First-principles data

When CaGeP (P4/nmm) is calculated with r²SCAN, the net magnetization is 0.0 Bohr magnetons per atom.
We ran r²SCAN+rVV10 on FeBSe3 (P-3m1) (remark: the magnetic order is undecided) and found that its net magnetization is 0.2 Bohr magnetons per atom.
We ran r²SCAN on Ni3Mo2N4 (P-31m) and found that its net magnetization is 0.1 Bohr magnetons per atom.
We ran r²SCAN on V2CrB5 (Cmcm) and found that its net magnetization is 0.0 Bohr magnetons per atom.
When Ni2ZrO4 (P2_1/c) is calculated with r²SCAN+U, the volume is 11 Å³ per atom.
When ZrRuP2 (Pnma) (no spin) is calculated with r²SCAN+rVV10, the volume is 17 Å³ per atom.
We ran r²SCAN on NbGa3B2 (Pm) and found that its calculated density is 6.54 g/cm3, its ΔE vs. competing phases is 74 meV per atom, its cohesion energy is 4.86 eV/atom and its N(E_F) is 0.31 per eV per atom.
We ran r²SCAN+rVV10 on BiIrSbO7 (P-1) and found that its volume is 12 Å³ per atom.
We ran r²SCAN+rVV10 on CuHfSnO5 (P2_1/c) and found that its net magnetization is 0.0 Bohr magnetons per atom.
When Nb12MoSn3(122) surface (Pmmm) is calculated with r²SCAN, the work function φ is 4.0 eV.
When Ba3Rh8O16 (P-4m2) is calculated with r²SCAN, the calculated density is 6.58 g/cm3, the ΔE vs. competing phases is 145 meV per atom, the cohesion energy is 4.82 eV/atom and the N(E_F) is 0.38 per eV per atom.
When SnGe2Si (P-3) is calculated with r²SCAN, the net magnetization is 0.0 Bohr magnetons per atom.